- Ba2LuO3(O2) in P4/mmm: DFT (r2SCAN) (remark: the magnetic order is undecided) largest local moment 0.33 Bohr magnetons, saturation magnetization 0.08 T, absolute spin polarisation at the Fermi level 100 %, FM stabilisation energy against the most favourable competing order 0.0 meV per magnetic atom
- CuFeC in P-1: DFT (r2SCAN) largest local moment 2.82 Bohr magnetons, saturation magnetization 0.93 T, absolute spin polarisation at the Fermi level 47 %, FM stabilisation energy against the most favourable competing order 37 meV per magnetic atom
- Sn2ZnV2 in P3m1: DFT (r2SCAN) (remark: the magnetic order is undecided) largest local moment 1.77 Bohr magnetons, saturation magnetization 0.09 T, absolute spin polarisation at the Fermi level 13 %, FM stabilisation energy against the most favourable competing order -88 meV per magnetic atom
- Sr4CoP3 in P21/m: DFT (r2SCAN) largest local moment 1.71 Bohr magnetons, saturation magnetization 0.00 T, FM stabilisation energy against the most favourable competing order -6.9 meV per magnetic atom
- V2LaNaO6 in Fm-3m: DFT (r2SCAN) largest local moment 0.62 Bohr magnetons, saturation magnetization 0.00 T, absolute spin polarisation at the Fermi level 0.00 %, FM stabilisation energy against the most favourable competing order -13 meV per magnetic atom
- TiRu2O7 in P21/c: r²SCAN+rVV10 largest local moment 1.23 Bohr magnetons, saturation magnetization 0.00 T
- Sc3Co3GaGe2 in P-62m: DFT (r2SCAN) largest local moment 1.53 Bohr magnetons, saturation magnetization 0.00 T, absolute spin polarisation at the Fermi level 0.00 %, FM stabilisation energy against the most favourable competing order -78 meV per magnetic atom
- MoMn2MgO6 in R3: r²SCAN+U largest local moment 4.14 Bohr magnetons, saturation magnetization 0.00 T, FM stabilisation energy against the most favourable competing order -15 meV per magnetic atom
- Al8Pd2NiCoFe4 in I4/mmm: DFT (r2SCAN) largest local moment 2.39 Bohr magnetons, saturation magnetization 0.15 T, absolute spin polarisation at the Fermi level 8 %, FM stabilisation energy against the most favourable competing order -93 meV per magnetic atom
- V2Au3P3 in P21/m: r²SCAN+rVV10 largest local moment 0.84 Bohr magnetons, saturation magnetization 0.00 T, absolute spin polarisation at the Fermi level 0.00 %, FM stabilisation energy against the most favourable competing order -9 meV per magnetic atom
- VScCoS4 in P4_122: r²SCAN+rVV10 largest local moment 2.29 Bohr magnetons, FM stabilisation energy against the most favourable competing order -92 meV per magnetic atom
- Al3FeCu4O8 in P-3m1: r²SCAN+U largest local moment 3.95 Bohr magnetons, saturation magnetization 0.00 T, FM stabilisation energy against the most favourable competing order -3 meV per magnetic atom
- ReUO6 in P4/mmm: r²SCAN+rVV10 largest local moment 0.23 Bohr magnetons, saturation magnetization 0.05 T, absolute spin polarisation at the Fermi level 69 %, FM stabilisation energy against the most favourable competing order 5 meV per magnetic atom
- Cu3ZrO5 in P-1: DFT (r2SCAN) largest local moment 0.60 Bohr magnetons, saturation magnetization 0.00 T, FM stabilisation energy against the most favourable competing order -40 meV per magnetic atom
- FeMn in P4/mmm: DFT (r2SCAN) largest local moment 3.50 Bohr magnetons, saturation magnetization 1.15 T, absolute spin polarisation at the Fermi level 29 %, FM stabilisation energy against the most favourable competing order -117 meV per magnetic atom
- VNbSrNaO6 in P2_1: DFT (r2SCAN) largest local moment 0.71 Bohr magnetons, saturation magnetization 0.10 T, FM stabilisation energy against the most favourable competing order 1 meV per magnetic atom
- ScCu2NaF8 in C2/m: r²SCAN+U (remark: the magnetic order is undecided) largest local moment 0.82 Bohr magnetons, saturation magnetization 0.00 T, FM stabilisation energy against the most favourable competing order 0.0 meV per magnetic atom
- Mn4MgGe3 in Cmmm: DFT (r2SCAN) largest local moment 3.72 Bohr magnetons, saturation magnetization 0.00 T, absolute spin polarisation at the Fermi level 0.00 %, FM stabilisation energy against the most favourable competing order -38 meV per magnetic atom
- Mo2Fe4O9 in P-1: r²SCAN+U largest local moment 3.90 Bohr magnetons, saturation magnetization 0.29 T, FM stabilisation energy against the most favourable competing order -251 meV per magnetic atom
- HfMn3SrN5 in P4/nmm: DFT (r2SCAN) largest local moment 2.82 Bohr magnetons, saturation magnetization 0.24 T, absolute spin polarisation at the Fermi level 99 %, FM stabilisation energy against the most favourable competing order -120 meV per magnetic atom
- CuCoInO4 in P1: r²SCAN+U (remark: the magnetic order is undecided) largest local moment 2.80 Bohr magnetons, saturation magnetization 0.08 T, absolute spin polarisation at the Fermi level 25 %, FM stabilisation energy against the most favourable competing order -37.5 meV per magnetic atom
- IrWO5 in P-1: r²SCAN+rVV10 (remark: the magnetic order is undecided) largest local moment 0.20 Bohr magnetons, saturation magnetization 0.01 T, absolute spin polarisation at the Fermi level 11 %, FM stabilisation energy against the most favourable competing order 1 meV per magnetic atom
- Sn9Ni3Co9Zr8Sc in P31m: DFT (r2SCAN) largest local moment 1.34 Bohr magnetons, saturation magnetization 0.04 T, absolute spin polarisation at the Fermi level 67 %
- CrMoF7 in Cmcm: r²SCAN+U+rVV10 (remark: the magnetic order is undecided) largest local moment 2.39 Bohr magnetons, saturation magnetization 0.00 T, FM stabilisation energy against the most favourable competing order -19 meV per magnetic atom